First-principles data

formula  symmetry  case  theory  remark  result
ordered SnS0.5Se0.5  Pmc2_1, no. 26  atomically thin sheet, 4 layers  HSE06@PBE  doubtful  ionization potential 4.74 eV
MoTe2 (molybdenum ditelluride)  Pa-3, no. 205  (001) slab, 13.5 Å film  PET-OMat-S (machine-learned potential)  doubtful: the cells may differ in a second way, such as a distortion that only some of them made, so their differences needn't come from the stated change  E_surf -0.41 J/m2